InGa3P4 (R3m), Te incorporated on the P sublattice (site 1 of 4), sublattice concentration 1/16; SCAN (remark: doubtful: it includes the strain energy of another functional's geometry); substitution energy E_sub 1.68 eV
TiSi (Cmmm), (010) surface, 10.3 Å film; DFT-PBE (remark: doubtful: it includes the strain energy of another functional's geometry); surface energy γ 1.12 J m⁻²
Mg3ZnO4 (R-3m), (11-20) facet, t_film = 4.5 Å; DFT-PBE; mean distance to the closest neighbouring atom 2.051 Å; slab thickness d between the centres of the outermost atoms 2.961 Å; minimum distance between any two atoms 1.990 Å
GeSb2Te4 (R-3m), neutral Te vacancy (next to 3 Ge and 3 Te), 28-atom supercell; DFT (r2SCAN); average outward displacement of the defect's nearest neighbors -0.011 Å; largest atomic shift in the host crystal 0.249 Å
Mg2Zn2SiGeO8 (Imm2); DFT-PBE; mass density 4.735 g/cm³; mean distance to the closest neighbouring atom 1.837 Å; lattice constant a 5.833 Å; cell parameter along the b axis 5.913 Å; c lattice constant 8.298 Å; mean nearest-neighbour (NN) distance of silicon for a coordination number of 4 1.687 Å
WP (P-6m2), (11-20) surface, 9.6 Å film; PW91; calculated electronic band gap 0.00 eV; vs observed: bulk WP (B31, Pnma): band gap = 0 eV (a metal, no gap)
SnSi2Ge3 (P3m1); PET-OMat-S (machine-learned potential); modulus of rigidity (Hill average) 38.62 GPa; VRH Young's modulus 95.06 GPa; elastic constant C11 113.0 GPa; elastic constant C12 31.43 GPa; elastic constant C13 27.95 GPa; elastic constant C33 129.1 GPa
In5PAs4 (Cm), neutral In vacancy (site 2 of 5), 30-atom supercell, elemental reference states; DFT (LDA) (remark: doubtful: it includes the strain energy of another functional's geometry); E_form 3.60 eV
In3AsSb2 (P3m1); revPBE (remark: doubtful); DOS near EF (about ±0.2 eV) 0.030 states/eV per atom
CdMg7S6Te2 (P3m1), Au incorporated on the Mg sublattice (site 3 of 7), 4.76% Au doping; WC; calculated width of the largest electronic gap close to EF 0.315 eV; calculated energy gap between occupied and unoccupied states 0.000 eV
TiVN2 (P4/mmm); PET-OMat-S (machine-learned potential); lowest zone-centre optic mode frequency (negative when imaginary) 158.1 cm-1
Nb2O5 (P2_1/m), ultrathin sheet, layer number N = 1; PBE+D3(BJ); conduction band minimum below the vacuum level 6.40 eV; vs observed: Nb2O5 (phase not stated): electron affinity = 4.25 eV
MnFeNi (P3m1), (11-20) facet, t_film = 4.9 Å; DFT (LDA) (remark: doubtful); work function 4.47 eV
SnGeS4 (I41/a), sheet, 1 layer; HSE06@PBE; calculated direct gap Eg,dir 2.648 eV
α-Sn (Fd-3m), (111) surface, 11.3 Å film, hydrogen-capped; DFT-PBEsol (remark: doubtful: the gap is so narrow that the bands may be crossed or inverted); calculated electronic band gap 0.06 eV; vs observed: bulk Sn (α, Fd-3m): band gap = 0.0 eV (300 K)
CdSn5O6 (Pmm2), Sb incorporated on the Sn sublattice (site 2 of 3), sublattice concentration 1/10; PET-OMat-S (machine-learned potential); substitution energy E_sub 0.49 eV